Calculated properties

Formula & Space group & System & Theory & Remark & Result \\
\hline
otherwise clean AlAs(110) & - & reaction Cl* + H* → HCl(g) (recombinative desorption) at two top atoms that face each other across a trough (Al-Cl and As-H), 1.36 nm² cell & rev-vdW-DF2//r2SCAN+rVV10 & not checked against measurements & reaction energy ΔE with the products at infinite separation 1.41 eV \\
adsorbate-free Au(111) surface & - & ordered monolayer of the carboxylic acid C13H23F3O2 (R-COOH → RCOO* + ½ H2, R = 12,12,12-trifluorododecyl), 3.43 molecules per nm², 1 per cell & rev-vdW-DF2 & without the herringbone reconstruction & number of gauche defects in the chains 0 per cell; mean number of surface anchoring bonds 2 per molecule; average O–Au bond length (molecule–surface) 2.25 Å \\
bare Ir(111) slab & - & N atom (in C2H6N; bonded to 2 C, and to 2 Ir of the surface) of the adsorbed product of the step Ti(NMe2)3* → Ti(NMe2)2* + NMe2* (earlier: Ti(NMe2)4 dissociates at its bond to NMe2), coverage 0.98 per nm² & r2SCAN ΔSCF on r2SCAN+rVV10 geometries & its lab check passed, but had no case like this; the product may have lower forms & BE(N 1s) relative to the Fermi edge with single-line experimental calibration 398.68 eV \\
near-interface V_C at SiO$_2$/4H-SiC(1$\bar{1}$00) & - & 2.1 Å into the 4H-SiC from interface 2, at a site bonded to 4 Si, Fermi level at the VBM of 4H-SiC, against graphite & r2SCAN & one site in one model; not checked against measurements & defect formation energy in charge state 0 4.73 eV; defect formation energy in charge state -1 6.92 eV; defect formation energy in charge state -2 9.45 eV \\
beta-Ga2O3 & C2/m & C on O's site next to interstitial Li, charge -1, on the O site with 4 Ga at 1.87 to 2.07 Å, atom: Ga with 5 O at 1.92 to 2.20 Å, 1 C at 1.97 Å and 1 Li at 2.25 Å, 2.0 Å from the defect & r2SCAN & - & Ga Bader charge q (ground state) 1.77 e; Ga Bader charge variation ΔQ with respect to the perfect lattice -0.23 e \\
wurtzite GaN & P6$_3$mc, No. 186 & beryllium–silicon complex (Be$_{Ga}$–Si$_{Ga}$), charge 0, Cs symmetry, local vibrational mode: the highest of 9, mainly a stretch of N-Si & HSE06 at r2SCAN's lattice & - & vibrational frequency in the harmonic approximation 817 1/cm \\
Sc at the Σ9 symmetric tilt GB in bcc Mo with boundary plane (221) and tilt axis [1$\bar{1}$0] & - & substituting for Mo, 3.36 solute atoms per nm² & r2SCAN & - & minimum Sc-Mo distance 2.79 Å; Bader charge on the scandium solute 1.47 e; increase in normal expansion over the pure, solute-free grain boundary 0.09 Å \\
Ga and La co-doped wurtzite AlN (4.17% and 4.17% of cation sites, respectively) & - & stress-free, one quasi-random Al44Ga2La2N48 cell, lowest unconstrained path found for polarization reversal in 48 formula units & LDA & not checked against measurements & ΔE$_{sw}$ (switching barrier) 84.2 meV per formula unit \\
reaction Ni(CH2CHCH2)(Cp)* → Ni(cyclo[CCHCHCHCH])(CH2CHCH2)* + H* on Al/Ni-terminated NiAl(110) precovered with 12.8 Al per nm² & - & 0.94 nm² cell & r2SCAN+rVV10//rev-vdW-DF2 & the same calculation in rev-vdW-DF2 missed its lab check on clean surfaces' barriers; the surface itself rearranges; a lower path, on which other bonds change too, may exist; it binds differently on the clean surface & change in apparent activation energy relative to the clean surface, both measured from the gas phase 0.28 eV \\
Al1 Mo3 & Pm$\bar{3}$n, No. 223 & Ge impurity, rich limits set by the pure elements or spontaneous vacancies, ignoring other compounds & optB86b-vdW on r2SCAN geometries & the same calculation in r2SCAN missed its lab check; this route is in doubt & equilibrium activation energy for diffusion by the Mo vacancy mechanism, relative to its most stable site (Mo-rich limit) 7.10 eV; equilibrium E$_a$ for Mo-vacancy-assisted diffusion from the ground-state site, Al-rich 5.59 eV \\
metathesis reaction GaH$_2$(CH$_3$) + AlH$_3$ → GaH$_3$ + AlH$_2$(CH$_3$) in the gas phase & - & - & ωB97M-V//ωB97X-D3(BJ) & not checked against measurements; the saddle lies below the separated products & singlet TS enthalpy relative to isolated reactants (T = 298 K) -42.1 kJ/mol \\
CoCp(CO)2 adsorbed on bare InP(110) & - & coverage 0.68 per nm², intact & r2SCAN+rVV10 & this method missed its lab check & adsorption energy, defined as E(adsorbate/surface) − E(surface) − E(free adsorbate) -1.00 eV \\
alpha-Al$_2$O$_3$ & R$\bar{3}$c, No. 167 & hafnium–nitrogen complex (Hf$_{Al}$–N$_{O}$), charge -1, spin 1/2, about C1 symmetry, nucleus: N with 3 Al at 1.82 to 1.92 Å and 1 Hf at 2.05 Å, part of the defect, 2.05 Å from the atom with the most spin & HSE06 & - & principal component of A(¹⁴N) with the smallest absolute value -0.40 MHz; principal component of A(¹⁴N) with the second-largest magnitude -1.22 MHz; largest-magnitude principal component of the nitrogen-14 hyperfine interaction -1.46 MHz; core-polarization contribution to the ¹⁴N isotropic hyperfine coupling constant 0.54 MHz \\
Si2CN4 & Aea2 & Pd on Si's site, with chemical potentials relative to the elements of 0 eV for Pd and -2.98 eV for Si & r2SCAN with HSE06 band edges & the host itself is unstable; the chemical potentials are unsure; not converged with the cell's size; an unsure finite-size correction; not checked against measurements & defect formation energy ΔH$_D$,q (q = -3, E$_F$ = E$_V$) 15.00 eV; defect formation energy ΔH$_D$,q (q = -4, E$_F$ = E$_V$) 20.77 eV \\
third transition state for Si–N bond breaking in aqueous silicon nitride etching by H2O with the aid of H$_2$SO$_4$ (cluster model SiF$_3$-NHSiH$_3$) & - & 3 further explicit waters, etchant at 1 mol/L, its parts already together, associative path; at this point: Si-O forms and H transfer & B3LYP-D4/C-PCM & - & internuclear distance of the scissile Si–N bond to the leaving group 1.925 Å; imaginary frequency (absolute value) 60 1/cm; d(Si–O) of the forming bond 2.991 Å; angle θ between the incipient bond and the bond to the leaving group (LG) 74 ° \\
amorphous oxide of In and Zn in the atomic ratio 1:2 & - & In atom (bonded to 6 O; 3.70 Å from the defect) at interstitial H (charge +1; as a hydroxyl; nearest metals In at 2.5 Å, In at 2.5 Å, In at 2.6 Å, In at 2.7 Å and In at 3.5 Å) & r2SCAN & such values missed their lab check, which had only other elements; a learned potential made the glass; includes a lasting rearrangement of the glass & nuclear quadrupole interaction constant C_Q(¹¹⁵In) 176 MHz; asymmetry parameter of the nuclear quadrupole interaction 0.69 \\